Calculated properties

| Compound | Case | Functional | Remark | Result |
|---|---|---|---|---|
| amorphous multicomponent oxide with In, Ga and Zn cations in a mole ratio of 1:2:1 | Zn atom (bonded to 5 O; 3.20 Å from the defect) at an O vacancy holding one H (charge -1; as H on metal; the missing O was bonded to 1 In, 2 Ga and 1 Zn; nearest metals Ga at 1.6 Å, In at 1.8 Å, Ga at 2.1 Å, Zn at 2.6 Å and Zn at 3.6 Å) | LAK on r2SCAN geometries | such values missed their lab check; a learned potential made the glass; metals trap two of the electrons, and in HSE06 such forms are almost never as stable as charge +1 | ⁶⁷Zn NMR quadrupolar coupling parameter C_Q -20.9 MHz |
| amorphous In-Ga-Zn oxide (In:Ga:Zn = 4:2:3) | 12 non-hydroxyl O atoms (those within 4 Å of the defect) at interstitial H (charge -1; as a hydroxyl; nearest metals In at 2.3 Å, In at 2.5 Å, Zn at 2.5 Å, In at 2.6 Å and In at 2.8 Å) | r2SCAN | not checked against measurements; a learned potential made the glass; metals trap two of the electrons, and in HSE06 such forms are almost never as stable as charge +1; without the cell's charged background, about 0.2 eV higher per unit of positive charge | average initial-state O 1s BE shift vs. the same atoms in the defect-free cell 0.07 eV |
| a-SiO$_{2}$ with 4.1 OH/nm² | reaction O-H* + O-Hf(OH)3* → (O)2Hf(OH)2* + H2O (condensation; following O-H* + HfCl4 → O-HfCl3* + HCl and then O-HfCl3* + H2O → O-HfCl2(OH)* + HCl and then O-HfCl2(OH)* + H2O → O-HfCl(OH)2* + HCl and then O-HfCl(OH)2* + H2O → O-Hf(OH)3* + HCl; the grafted Hf is bonded to one O and one OH of the surface), 1.45 nm² cell | HSE06-D3(BJ)//r2SCAN+rVV10 | not checked against measurements; may be largely strain; one patch of a glass that a learned potential made | E$_{rxn}$ to fully separated products 0.45 eV; surface reaction energy excluding product desorption 0.02 eV; desorption energy of the gas-phase product 0.43 eV |
| tetragonal (P42/nmc) HfO2 with Mg on 3.12% of the cation sites and compensating vacancies on 1.56% of the O sites | clamped to the polar phase's (001) plane at 0% biaxial strain, in its own lowest orientation, one quasi-random Hf31MgO63 cell | r2SCAN+rVV10 | the tetragonal cell is distorted, and is tetragonal only on average | mean q$_{B}$(Mg) 1.77 e; mean q$_{B}$(Hf) 2.73 e; mean q$_{B}$(O) -1.37 e |
| product adduct in the gas-phase ligand-exchange reaction of PtF$_{6}$ with AlH(CH$_{3}$)$_{2}$ to give PtHF$_{5}$ and Al(CH$_{3}$)$_{2}$F | triplet | PBE0-D3(BJ)//ωB97X-D3(BJ) | not checked against measurements; strong spin-orbit coupling is left out | relative enthalpy at 298 K (vs. separated reactants) -593.9 kJ/mol |
| one added water molecule (whole or as two hydroxyls) in amorphous In-Ga-Zn oxide (In:Ga:Zn = 3:2:1) | Fermi level at the conduction band minimum, against water vapour | HSE06 (relaxed in HSE06) | a learned potential made the glass; not checked against measurements, and a related check on crystals missed; without dispersion | standard deviation over sites beside voids of the formation energy (charge 0, as two hydroxyls) 0.41 eV; standard deviation over sites beside voids of the formation energy (charge 0, as a whole molecule) 0.25 eV |
| isolated Be⁰–Cl⁰ atom pair | lowest electronic state found, relative to the separate atoms | scalar-relativistic r2SCAN | not checked against measurements | interatomic potential energy U(r) at r = 0.3 Å 769.4 eV; interatomic potential energy U(r) at r = 0.35 Å 540.7 eV; interatomic potential energy U(r) at r = 0.4 Å 387.8 eV; interatomic potential energy U(r) at r = 0.45 Å 284.2 eV; interatomic potential energy U(r) at r = 0.5 Å 213.2 eV; interatomic potential energy U(r) at r = 0.6 Å 129.1 eV |
| hexagonal close-packed osmium | (10-10) top surface, current in that plane and perpendicular to [-12-10], single crystal with fully diffuse surfaces | r2SCAN + a Boltzmann size-effect model | not checked against measurements | line resistivity at 295 K (5 nm CD, aspect ratio 1) 10.2 μΩ-cm; line resistivity at 295 K (10 nm CD, aspect ratio 1) 8.07 μΩ-cm; line resistivity at 295 K (20 nm CD, aspect ratio 1) 6.91 μΩ-cm |
| amorphous In-Ga-Zn oxide (In:Ga:Zn = 3:1:1) | Ga atom (with a share of the trapped electrons; neighbours O at 1.92, 1.93 and 1.99 Å; nearest metal In at 2.96 Å; 1.58 Å from the defect) at an O vacancy (charge 0; the missing O was bonded to 2 In and 1 Ga; nearest metals Ga at 1.6 Å, In at 1.9 Å, In at 2.6 Å, In at 3.5 Å and In at 3.7 Å) | r2SCAN | a learned potential made the glass; it may ionize in a larger cell | defect-induced increase in the s-electron population of the atom's sphere 0.13 |
| reduced-density amorphous InGaZnO$_{4}$ (ρ = 4.75 g cm⁻³) | O atom (bonded to 2 Ga and 1 Zn at 1.80 to 2.12 Å), defect-free, quenched sample 6 | r2SCAN | such values missed their lab check; a learned potential made the glass; the sign means little, as η is near 1 | ¹⁷O quadrupole coupling constant (C_Q) 5.33 MHz; asymmetry parameter η of the electric field gradient tensor 0.96 |
| O vacancy occupied by a single H atom in amorphous In-Ga-Zn-O (In:Ga:Zn = 5:1:3) | charge -1, with H bonded to In at 1.83 Å, and 2.63 Å from the nearest O | r2SCAN | a learned potential made the glass; this method's wavenumbers just missed their lab check | highest harmonic vibrational frequency of H 1402 cm^-1; Bader net charge on hydrogen -0.45 e |
| gaseous FCN | name: cyanogen fluoride | ωB97X-D3(BJ) | - | harmonic vibrational frequency of mode 1 of 4 (ascending order) 501 cm^-1; harmonic vibrational frequency of mode 2 of 4 (ascending order) 501 cm^-1; harmonic vibrational frequency of mode 3 of 4 (ascending order) 1112 cm^-1; harmonic vibrational frequency of mode 4 of 4 (ascending order) 2454 cm^-1 |